## YZr2N3 (space group P-3m1, No. 164)
LDA results
density of states within about 0.2 eV of the Fermi level: 0.270 states/eV per atom